{"compound": "TiN/o-Hf₀.₅Zr₀.₅O₂/TiN stack in short circuit ((001)-oriented Pca2_1 film, Ti-terminated (111) electrodes)", "system": "8 cation planes thick, ordered alloy, rock-salt TiN strained to fit the film, abrupt single-domain model, polarization counted from cubic fluorite, with 1 O removed for each outermost cation at its top interface", "method": "PBEsol with a finer k-mesh on r2SCAN+rVV10 geometries", "remark": "not checked against measurements; an energy is sensitive to spin", "ΔE (P_up state minus P_down state) [J/m^2]": 0.04}
{"compound": "a-InGaZnO₄ with an OH site density of 6.9 sites/nm²", "system": "inhibitor layer of (dimethylamino)trimethylsilane (bound by SiMe3(NMe2) + H* → SiC3H9* + C2H7N), 1.16 nm² cell", "method": "ωB97M-V//r2SCAN+rVV10", "remark": "r2SCAN+rVV10 missed its lab check on layers' densities and losses; one patch of a glass that a learned potential made; the slab has a lower form", "incremental reaction energy per molecule from 0 to 0.9 molecules per nm² [eV]": -1.09, "incremental reaction energy per molecule from 0.9 to 1.7 molecules per nm² [eV]": -1.03, "incremental reaction energy per molecule from 1.7 to 2.6 molecules per nm² [eV]": -1.02, "incremental reaction energy per molecule from 2.6 to 3.4 molecules per nm² [eV]": -0.71, "incremental reaction energy per molecule from 3.4 to 4.3 molecules per nm² [eV]": 0.47}
{"compound": "In3AlAs4", "space_group": "P-43m", "system": "Zn on Al's site, an ordered alloy, with the pure elements as reservoirs", "method": "r2SCAN+rVV10 with HSE06 band edges", "remark": "not checked against measurements", "formation energy with the Fermi level at midgap [eV]": 0.98, "q minimizing the formation energy E_f(q) at E_F = E_g/2 above the VBM [e]": -1}
{"compound": "V_O + Cl near the interface of a-SiO₂ on a-InGaZnO₄", "system": "2.2 Å into the amorphous InGaZnO4 from interface 1", "method": "HSE06", "remark": "one site in one model; shallow levels aren't counted", "charge state stable throughout the band gap of amorphous InGaZnO₄ [e]": 1}
{"compound": "gas-phase EI fragmentation pathway TiCl₃(OH) + e⁻ → [TiCl₃]⁺ + OH + 2e⁻", "method": "ωB97M-V//ωB97X-D3(BJ)", "remark": "not checked against measurements", "thermochemical onset at 0 K [eV]": 13.36}
{"compound": "rutile germanium oxide", "space_group": "P4₂/mnm", "system": "substitutional nickel impurity at the germanium site (NiGe), in its lowest form at each charge", "method": "DD-r2SCAN", "remark": "not checked against measurements", "ΔV_rel (q = -1, E_F = E_V) [Å³]": 2.4, "relaxation volume in charge state -1 with the Fermi level at the conduction band minimum [Å³]": -6.0}
{"compound": "decomposition of adsorbed CNC to adsorbed CN and adsorbed atomic carbon on the Ni(111) surface", "method": "harmonic transition-state theory on r2SCAN+rVV10//rev-vdW-DF2", "remark": "the same calculation in rev-vdW-DF2 missed its lab check on barriers", "log10 of the forward rate constant in s⁻¹ at 200 °C": 7.3, "log10 of the forward rate constant in s⁻¹ at 300 °C": 8.4, "log10 of the forward rate constant in s⁻¹ at 400 °C": 9.2, "log10(k_rev/s⁻¹) at 300 °C, per site at unit coverages": 2.4}
{"compound": "bare Mo(110)", "system": "reaction [C4H10O3P]* + Mo(cht)(CO)3 → [C4H10O3P]Mo(cht)(CO)2* + CO (Mo(cht)(CO)3 = tricarbonyl(cycloheptatriene)molybdenum) at a full inhibitor layer of butylphosphonic acid (bound by BuPO3H2 → PC4H10O3* + ½ H2; 5.9 per nm²), less one molecule per cell,, 1.54 nm² cell", "method": "rev-vdW-DF2//r2SCAN+rVV10", "remark": "not checked against measurements; a structure isn't fully relaxed; from a constrained structure, not a true saddle; the reference layer relaxed to a lower form", "transition-state energy referenced to the reactants at infinite separation [eV]": 4.63, "E_TS − E_IS, with the adsorbed state as initial state (IS) [eV]": 5.14}
{"compound": "interstitial Al in amorphous WO₃", "system": "charge +3, mean over cells", "method": "r2SCAN", "remark": "not checked against measurements; a learned potential made the glass; a lower path may be missing", "overall barrier to travel 10 Å from the most stable position [eV]": 2.81}
{"compound": "otherwise hydrogen-covered silicon (001)-(2×1) surface", "system": "reaction SiH3Cl(g) → SiH2Cl* + H* (dissociative adsorption) at the two atoms of one dimer (bare Ge and bare Ge), 2.36 nm² cell", "method": "transition-state theory on RPBE//r2SCAN+rVV10", "remark": "r2SCAN+rVV10 missed its lab check on barriers", "decadic logarithm of the rate per available site in 1/s, from the gas phase over the barrier, at 1 Torr and 400 °C": -2.7, "decadic logarithm of the rate per available site in 1/s, from the gas phase over the barrier, at 1 Torr and 600 °C": -1.6, "decadic logarithm of the rate per available site in 1/s, from the gas phase over the barrier, at 1 Torr and 800 °C": -0.8, "decadic logarithm of the rate per available site in 1/s, from the gas phase over the barrier, at 1 Torr and 1000 °C": -0.3}
{"compound": "gas-phase electron-impact dissociative ionization ReOF₃ + e⁻ → O⁺ + ReF₃ + 2e⁻", "method": "CCSD(T)//ωB97X-D3(BJ)", "remark": "not checked against measurements; a large triples correction", "thermochemical onset at 0 K [eV]": 19.70}
{"compound": "a free-standing (111) film of 5 cation layers cut from polar orthorhombic (Pca21) ZrO2", "system": "polar axis c, with 5 H2O taken up on each face per 46 Å² cell", "method": "r2SCAN+rVV10", "remark": "not checked against measurements", "effective coordination number (ECoN) of cation layer 1 from the positive polar face": 6.3, "effective coordination number (ECoN) of cation layer 2 from the positive polar face": 6.4, "effective coordination number (ECoN) of cation layer 3 from the positive polar face": 6.5, "effective coordination number (ECoN) of cation layer 4 from the positive polar face": 6.5, "effective coordination number (ECoN) of cation layer 5 from the positive polar face": 6.5}
{"compound": "the gas-phase dissociation GaCl2Br → GaClBr + Cl", "method": "r2SCAN-D4//ωB97X-D3(BJ)", "remark": "not checked against measurements", "bond dissociation energy (BDE) at 0 K [eV]": 4.03}
{"compound": "gaseous Mo(CO)(CNMe)", "system": "name: carbonyl(methyl isocyanide)molybdenum", "method": "PBE0-D3(BJ)//ωB97X-D3(BJ)", "remark": "the singlet is spin-contaminated, so the true gap is probably about twice this; a ground state's spin is unsure", "E_el(S = 0) − E_el(S = 1) [eV]": 0.24}
{"compound": "reaction CoCl(CO)⁺(g) → Co(CO)(g) + Cl⁺(g)", "method": "ωB97M-V//ωB97X-D3(BJ)", "remark": "not checked against measurements; spin-contaminated", "ΔE_diss(0 K) [eV]": 8.95}
{"compound": "hydroxylated monoclinic HfO₂(1̄11) surface (2.3 terminal OH/nm², 2.3 bridging OH/nm²)", "system": "O atom (in H2HfO2; bonded to H and Hf, and to Hf of the surface) of the adsorbed product of the step O-H* + O-Hf(OH)3* → (O)2Hf(OH)2* + H2O (earlier: HfCl4 binds at O-H and loses Cl as HCl, then H2O replaces the grafted group's Cl with OH, releasing HCl (three times)), coverage 0.76 per nm²", "method": "r2SCAN+rVV10", "remark": "the product may have lower forms", "r(O-H) [angstrom]": 0.97, "r(O-Hf) [angstrom]": 2.04, "interatomic distance of the O-Hf bond (adsorbate to substrate) [angstrom]": 2.30, "vertical position with respect to the top non-H surface atom prior to adsorption [angstrom]": 0.6}